Calculated properties

rev-vdW-DF2 gives Cl₂GeH₂ (Cmc2₁, No. 36) a ΔH_f of -0.5 eV per atom.

DFT (r2SCAN) gives LaNi4Al (Cmmm) a ΔH_f of -0.4 eV per atom. In the lab, LaNi4Al (P6/mmm) shows a formation enthalpy of -58.6 kcal/mol (aluminum solution calorimetry).